Computed values

We ran r2SCAN+rVV10 on a Si atom (bonded to H and 3 N, and to O of the surface) of intact adsorbed SiH(NMe2)3 on clean m-HfO2(-111) (at a coverage of 0.76/nm²) and found that its internuclear distance of the silicon-hydrogen bond is 1.57 Å, its min. Si-N bond distance is 1.75 Å, its longest Si–N bond is 1.91 Å, its adsorbate–surface Si–O bond length is 1.76 Å and its height along the surface normal, measured from the adsorbate-free slab's topmost heavy atom is 1.2 Å.
We ran r2SCAN+rVV10 on a Si atom (in C4H12NSi; bonded to 2 H and N, and to O of the surface) of the adsorbed product of the step SiH2(NEt2)2 → SiH2(NEt2)* + NEt2* on wurtzite (B4) ZnO with a bare (10-10) surface (at a coverage of 0.75/nm²) (remark: the product may have lower forms) and found that its internuclear distance of the silicon-hydrogen bond is 1.48 Å, its internuclear distance of the silicon-nitrogen bond is 1.78 Å, its adsorbate–surface Si–O bond length is 1.64 Å and its height along the surface normal, measured from the adsorbate-free slab's topmost heavy atom is 1.6 Å.
When a Si atom (in C6H16NSi; bonded to 2 H and N, and to 2 O of the surface) of the adsorbed product of the step SiH3* → SiH2* + H* (earlier: SiH3(NiPr2) dissociates at its bond to NiPr2) on pristine α-Al2O3(0001) (at a coverage of 0.73/nm²) is calculated with r2SCAN+rVV10 (remark: the product may have lower forms), the internuclear distance of the silicon-hydrogen bond is 1.47 Å, the internuclear distance of the silicon-nitrogen bond is 2.10 Å, the distance from Si to the nearest surface O atom is 1.78 Å, the distance from Si to the farthest surface O atom bonded to it is 1.90 Å and the height along the surface normal, measured from the adsorbate-free slab's topmost heavy atom is 1.2 Å.
When a surface Si atom (bonded to H and 2 Si; level with the adsorbate-free surface's top heavy atom) beside adsorbed atomic Cl on H-terminated Si(100)-(2×1) (one H per dimer atom) (at a coverage of 0.85/nm²) is calculated with r2SCAN+rVV10 (remark: a bond of the surface opens), the internuclear distance of the silicon-hydrogen bond is 1.49 Å and the silicon–silicon bond length is 2.31 Å.